First-principles data

1. orthorhombic AsAu3Sr2 (space group Fmmm): r2SCAN+rVV10 hyperbolic window width ΔE 0.11 eV, chroma √(a*² + b*²) 6, L* 75, a* (+ red, − green) 1, color coordinate b* 6, smallest principal plasma frequency ħω_p 0.99 eV
2. hexagonal In9KNi2 (space group P6/mmm): DFT-r2SCAN hyperbolic window width ΔE 0.00 eV, chroma √(a*² + b*²) 2, L* 85.4, a* (+ red, − green) 2, color coordinate b* 0.0, smallest principal plasma frequency ħω_p 3.49 eV
3. TiTeS (space group P21/m): r2SCAN+D4 hyperbolic window width ΔE 0.00 eV, chroma √(a*² + b*²) 8, L* 65, a* (+ red, − green) 6, color coordinate b* 5, smallest principal plasma frequency ħω_p 0.64 eV
4. tetragonal B2Fe4MnSi (space group I4/mcm): DFT-r2SCAN hyperbolic window width ΔE 0.00 eV, chroma √(a*² + b*²) 5, L* 78.6, a* (+ red, − green) 0.00, color coordinate b* 5, principal plasma energy ratio ħω_p,mid/ħω_p,max 1
5. CaBi2 (space group Cmcm): r2SCAN+rVV10 hyperbolic window width ΔE 0.47 eV, chroma √(a*² + b*²) 5, L* 80, a* (+ red, − green) 5, color coordinate b* 1, smallest principal plasma frequency ħω_p 1.81 eV
6. tetragonal SbY5Zn2 (space group I4/mcm): DFT-r2SCAN hyperbolic window width ΔE 0.00 eV, chroma √(a*² + b*²) 11, L* 73.6, a* (+ red, − green) 2, color coordinate b* 11, smallest principal plasma frequency ħω_p 1.74 eV
7. monoclinic Al7Co2Fe2 (space group C2/m): DFT-r2SCAN hyperbolic window width ΔE 0.00 eV, chroma √(a*² + b*²) 2, L* 75, a* (+ red, − green) 0.00, color coordinate b* 2, smallest principal plasma frequency ħω_p 3.28 eV
8. monoclinic CuSb3Sn2 (space group Cc): r2SCAN+rVV10 hyperbolic window width ΔE 0.00 eV, chroma √(a*² + b*²) 2, L* 72, a* (+ red, − green) -1, color coordinate b* -1, integrated solar absorptance A_sol of an optically flat surface 54 %